DFT results

- an isolated pair of neutral Nb and Re atoms, lowest electronic state found, relative to the separate atoms: scalar-relativistic LDA (remark: not checked against measurements; lacks spin-orbit coupling, which matters here) pair potential V(r) at r = 1.1 Å 125.4 eV, pair potential V(r) at r = 1.2 Å 72.11 eV, pair potential V(r) at r = 1.3 Å 39.35 eV, pair potential V(r) at r = 1.4 Å 19.16 eV, pair potential V(r) at r = 1.5 Å 6.900 eV, pair potential V(r) at r = 1.6 Å -0.332 eV
- free pair of neutral antimony and tantalum atoms, lowest-energy electronic solution found, vs. two non-interacting atoms: scalar-relativistic r²SCAN (remark: not checked against measurements; lacks spin-orbit coupling, which matters here) pair potential V(r) at r = 1.1 Å 186.4 eV, pair potential V(r) at r = 1.2 Å 122.6 eV, pair potential V(r) at r = 1.3 Å 81.04 eV, pair potential V(r) at r = 1.4 Å 53.32 eV, pair potential V(r) at r = 1.5 Å 35.04 eV, pair potential V(r) at r = 1.6 Å 22.77 eV
- free pair of neutral yttrium and cadmium atoms, lowest-energy electronic solution found, vs. two non-interacting atoms: scalar-relativistic PBE0 (remark: not checked against measurements) pair potential V(r) at r = 0.7 Å 937.1 eV, pair potential V(r) at r = 0.8 Å 561.6 eV, pair potential V(r) at r = 0.9 Å 340.9 eV, pair potential V(r) at r = 1 Å 213.8 eV, pair potential V(r) at r = 1.1 Å 138.6 eV, pair potential V(r) at r = 1.2 Å 92.14 eV
- free pair of neutral helium and bismuth atoms, lowest-energy electronic solution found, vs. two non-interacting atoms: scalar-relativistic LDA (remark: not checked against measurements; lacks spin-orbit coupling, which matters here) pair potential V(r) at r = 2 Å 1.239 eV, pair potential V(r) at r = 2.2 Å 0.659 eV, pair potential V(r) at r = 2.4 Å 0.339 eV, pair potential V(r) at r = 2.6 Å 0.166 eV, pair potential V(r) at r = 2.8 Å 0.074 eV, pair potential V(r) at r = 3 Å 0.027 eV
- free pair of neutral carbon and fluorine atoms, lowest-energy electronic solution found, vs. two non-interacting atoms: scalar-relativistic r²SCAN (remark: not checked against measurements) pair potential V(r) at r = 0.6 Å 73.19 eV, pair potential V(r) at r = 0.7 Å 33.94 eV, pair potential V(r) at r = 0.8 Å 13.51 eV, pair potential V(r) at r = 0.9 Å 2.961 eV, pair potential V(r) at r = 1 Å -2.314 eV, pair potential V(r) at r = 1.1 Å -4.753 eV
- an isolated pair of neutral He and Na atoms, lowest electronic state found, relative to the separate atoms: scalar-relativistic MP2 (remark: not checked against measurements) pair potential V(r) at r = 0.05 Å 4641.4 eV, pair potential V(r) at r = 0.07 Å 2992.2 eV, pair potential V(r) at r = 0.1 Å 1815.3 eV, pair potential V(r) at r = 0.125 Å 1291.6 eV, pair potential V(r) at r = 0.15 Å 956.3 eV, pair potential V(r) at r = 0.2 Å 565.7 eV
- free pair of neutral helium and magnesium atoms, lowest-energy electronic solution found, vs. two non-interacting atoms: scalar-relativistic r²SCAN (remark: not checked against measurements) pair potential V(r) at r = 0.6 Å 63.59 eV, pair potential V(r) at r = 0.7 Å 40.65 eV, pair potential V(r) at r = 0.8 Å 25.96 eV, pair potential V(r) at r = 0.9 Å 16.72 eV, pair potential V(r) at r = 1 Å 10.95 eV, pair potential V(r) at r = 1.1 Å 7.333 eV
- an isolated pair of neutral P and Nb atoms, lowest electronic state found, relative to the separate atoms: scalar-relativistic CCSD(T) (remark: not checked against measurements) pair potential V(r) at r = 1.3 Å 27.68 eV, pair potential V(r) at r = 1.4 Å 16.84 eV, pair potential V(r) at r = 1.5 Å 9.192 eV, pair potential V(r) at r = 1.6 Å 3.985 eV, pair potential V(r) at r = 1.8 Å -1.699 eV, pair potential V(r) at r = 2 Å -3.640 eV
- free pair of neutral argon and molybdenum atoms, lowest-energy electronic solution found, vs. two non-interacting atoms: scalar-relativistic r²SCAN (remark: not checked against measurements) pair potential V(r) at r = 3.25 Å 0.048 eV, pair potential V(r) at r = 3.5 Å 0.013 eV
- an isolated pair of neutral Na and Cs atoms, lowest electronic state found, relative to the separate atoms: scalar-relativistic PBE0 (remark: not checked against measurements) pair potential V(r) at r = 0.2 Å 10567.3 eV, pair potential V(r) at r = 0.25 Å 6516.9 eV, pair potential V(r) at r = 0.3 Å 4336.6 eV, pair potential V(r) at r = 0.4 Å 2138.8 eV, pair potential V(r) at r = 0.45 Å 1548.3 eV, pair potential V(r) at r = 0.5 Å 1150.0 eV
- an isolated pair of neutral Mn and Os atoms, lowest electronic state found, relative to the separate atoms: scalar-relativistic Hartree-Fock (remark: not checked against measurements; lacks spin-orbit coupling, which matters here) pair potential V(r) at r = 1.6 Å 12.54 eV, pair potential V(r) at r = 1.8 Å 6.484 eV, pair potential V(r) at r = 2 Å 3.000 eV
- free pair of neutral calcium and silver atoms, lowest-energy electronic solution found, vs. two non-interacting atoms: scalar-relativistic CCSD(T) (remark: not checked against measurements) pair potential V(r) at r = 2.2 Å 0.146 eV, pair potential V(r) at r = 2.4 Å -0.632 eV
- free pair of neutral palladium and bismuth atoms, lowest-energy electronic solution found, vs. two non-interacting atoms: scalar-relativistic Hartree-Fock (remark: not checked against measurements; lacks spin-orbit coupling, which matters here) pair potential V(r) at r = 1.2 Å 142.9 eV, pair potential V(r) at r = 1.3 Å 93.10 eV, pair potential V(r) at r = 1.4 Å 60.23 eV, pair potential V(r) at r = 1.5 Å 38.94 eV, pair potential V(r) at r = 1.6 Å 25.08 eV, pair potential V(r) at r = 1.8 Å 10.14 eV
- free pair of neutral sodium and vanadium atoms, lowest-energy electronic solution found, vs. two non-interacting atoms: scalar-relativistic ωB97M-V (remark: not checked against measurements) pair potential V(r) at r = 0.45 Å 765.3 eV, pair potential V(r) at r = 0.5 Å 553.3 eV, pair potential V(r) at r = 0.6 Å 310.2 eV, pair potential V(r) at r = 0.7 Å 190.5 eV, pair potential V(r) at r = 0.8 Å 126.0 eV, pair potential V(r) at r = 0.9 Å 86.14 eV
- free pair of neutral oxygen and platinum atoms, lowest-energy electronic solution found, vs. two non-interacting atoms: scalar-relativistic PBE0 (remark: not checked against measurements) pair potential V(r) at r = 0.5 Å 936.9 eV, pair potential V(r) at r = 0.6 Å 507.0 eV, pair potential V(r) at r = 0.7 Å 280.0 eV
- free pair of neutral magnesium and lanthanum atoms, lowest-energy electronic solution found, vs. two non-interacting atoms: scalar-relativistic ωB97M-V (remark: not checked against measurements) pair potential V(r) at r = 2 Å 4.716 eV, pair potential V(r) at r = 2.2 Å 2.491 eV, pair potential V(r) at r = 2.4 Å 1.198 eV, pair potential V(r) at r = 2.6 Å 0.479 eV, pair potential V(r) at r = 2.8 Å 0.099 eV
- free pair of neutral bromine and silver atoms, lowest-energy electronic solution found, vs. two non-interacting atoms: scalar-relativistic LDA (remark: not checked against measurements) pair potential V(r) at r = 2.2 Å -3.381 eV
- free pair of neutral chlorine and tellurium atoms, lowest-energy electronic solution found, vs. two non-interacting atoms: scalar-relativistic MP2 (remark: not checked against measurements) pair potential V(r) at r = 0.4 Å 2934.1 eV, pair potential V(r) at r = 0.45 Å 2135.3 eV, pair potential V(r) at r = 0.5 Å 1601.9 eV, pair potential V(r) at r = 0.6 Å 951.8 eV, pair potential V(r) at r = 0.7 Å 568.7 eV, pair potential V(r) at r = 0.8 Å 353.6 eV
- free pair of neutral sulfur and xenon atoms, lowest-energy electronic solution found, vs. two non-interacting atoms: scalar-relativistic CCSD(T) (remark: not checked against measurements) pair potential V(r) at r = 0.4 Å 2862.8 eV, pair potential V(r) at r = 0.45 Å 2085.1 eV, pair potential V(r) at r = 0.5 Å 1569.0 eV, pair potential V(r) at r = 0.6 Å 936.3 eV, pair potential V(r) at r = 0.7 Å 566.9 eV, pair potential V(r) at r = 0.8 Å 360.9 eV
- free pair of neutral krypton and strontium atoms, lowest-energy electronic solution found, vs. two non-interacting atoms: scalar-relativistic r²SCAN (remark: not checked against measurements) pair potential V(r) at r = 3.5 Å 0.137 eV, pair potential V(r) at r = 3.75 Å 0.087 eV, pair potential V(r) at r = 4 Å 0.053 eV
- free pair of neutral yttrium and iridium atoms, lowest-energy electronic solution found, vs. two non-interacting atoms: scalar-relativistic r²SCAN (remark: not checked against measurements) pair potential V(r) at r = 0.35 Å 10135.3 eV, pair potential V(r) at r = 0.4 Å 6972.3 eV, pair potential V(r) at r = 0.45 Å 4894.8 eV, pair potential V(r) at r = 0.5 Å 3461.6 eV, pair potential V(r) at r = 0.6 Å 1843.7 eV, pair potential V(r) at r = 0.7 Å 1061.4 eV
- free pair of neutral neon and aluminum atoms, lowest-energy electronic solution found, vs. two non-interacting atoms: scalar-relativistic Hartree-Fock (remark: not checked against measurements) pair potential V(r) at r = 0.4 Å 635.6 eV, pair potential V(r) at r = 0.45 Å 467.4 eV, pair potential V(r) at r = 0.5 Å 355.6 eV, pair potential V(r) at r = 0.6 Å 227.1 eV, pair potential V(r) at r = 0.7 Å 150.7 eV, pair potential V(r) at r = 0.8 Å 89.12 eV
- free pair of neutral magnesium and tungsten atoms, lowest-energy electronic solution found, vs. two non-interacting atoms: scalar-relativistic ωB97M-V (remark: not checked against measurements; lacks spin-orbit coupling, which matters here) pair potential V(r) at r = 0.9 Å 165.3 eV, pair potential V(r) at r = 1 Å 108.9 eV, pair potential V(r) at r = 1.1 Å 72.46 eV, pair potential V(r) at r = 1.2 Å 47.73 eV, pair potential V(r) at r = 1.3 Å 31.79 eV, pair potential V(r) at r = 1.4 Å 21.68 eV
- an isolated pair of neutral Cu and Kr atoms, lowest electronic state found, relative to the separate atoms: scalar-relativistic ωB97M-V (remark: not checked against measurements) pair potential V(r) at r = 2 Å 1.291 eV, pair potential V(r) at r = 2.2 Å 0.556 eV, pair potential V(r) at r = 2.4 Å 0.253 eV, pair potential V(r) at r = 2.6 Å 0.118 eV
- free pair of neutral titanium and yttrium atoms, lowest-energy electronic solution found, vs. two non-interacting atoms: scalar-relativistic LDA (remark: not checked against measurements) pair potential V(r) at r = 1.2 Å 46.90 eV, pair potential V(r) at r = 1.3 Å 28.87 eV, pair potential V(r) at r = 1.4 Å 17.12 eV, pair potential V(r) at r = 1.5 Å 9.313 eV, pair potential V(r) at r = 1.6 Å 4.287 eV, pair potential V(r) at r = 1.8 Å -0.645 eV
- free pair of neutral hydrogen and nickel atoms, lowest-energy electronic solution found, vs. two non-interacting atoms: scalar-relativistic MP2 (remark: not checked against measurements; less sure, as one determinant describes the pair poorly) pair potential V(r) at r = 1.1 Å -0.695 eV, pair potential V(r) at r = 1.2 Å -1.703 eV
- free pair of neutral carbon and iron atoms, lowest-energy electronic solution found, vs. two non-interacting atoms: scalar-relativistic LDA (remark: not checked against measurements) pair potential V(r) at r = 0.8 Å 45.79 eV, pair potential V(r) at r = 0.9 Å 22.44 eV, pair potential V(r) at r = 1 Å 9.673 eV, pair potential V(r) at r = 1.1 Å 2.143 eV, pair potential V(r) at r = 1.2 Å -2.278 eV, pair potential V(r) at r = 1.3 Å -4.736 eV
- free pair of neutral scandium and tantalum atoms, lowest-energy electronic solution found, vs. two non-interacting atoms: scalar-relativistic r²SCAN (remark: not checked against measurements) pair potential V(r) at r = 0.3 Å 8670.5 eV, pair potential V(r) at r = 0.35 Å 5779.3 eV, pair potential V(r) at r = 0.4 Å 3953.9 eV, pair potential V(r) at r = 0.45 Å 2755.9 eV, pair potential V(r) at r = 0.5 Å 1968.9 eV, pair potential V(r) at r = 0.6 Å 1076.4 eV
- an isolated pair of neutral C and As atoms, lowest electronic state found, relative to the separate atoms: scalar-relativistic PBE0 (remark: not checked against measurements) pair potential V(r) at r = 0.9 Å 52.58 eV, pair potential V(r) at r = 1 Å 30.51 eV, pair potential V(r) at r = 1.1 Å 16.05 eV, pair potential V(r) at r = 1.2 Å 6.865 eV, pair potential V(r) at r = 1.3 Å 1.265 eV, pair potential V(r) at r = 1.4 Å -1.946 eV
- an isolated pair of neutral Co and Sr atoms, lowest electronic state found, relative to the separate atoms: scalar-relativistic LDA (remark: not checked against measurements) pair potential V(r) at r = 0.6 Å 923.2 eV, pair potential V(r) at r = 0.7 Å 527.8 eV, pair potential V(r) at r = 0.8 Å 293.5 eV, pair potential V(r) at r = 0.9 Å 168.0 eV, pair potential V(r) at r = 1 Å 98.66 eV, pair potential V(r) at r = 1.1 Å 58.55 eV
- free pair of neutral neon and technetium atoms, lowest-energy electronic solution found, vs. two non-interacting atoms: scalar-relativistic LDA (remark: not checked against measurements) pair potential V(r) at r = 1.1 Å 43.00 eV, pair potential V(r) at r = 1.2 Å 28.11 eV, pair potential V(r) at r = 1.3 Å 17.85 eV, pair potential V(r) at r = 1.4 Å 11.37 eV, pair potential V(r) at r = 1.5 Å 7.344 eV, pair potential V(r) at r = 1.6 Å 4.871 eV
- an isolated pair of neutral N and Si atoms, lowest electronic state found, relative to the separate atoms: scalar-relativistic r²SCAN (remark: not checked against measurements; the basis may hold a barely bound electron too tightly) pair potential V(r) at r = 0.15 Å 3888.4 eV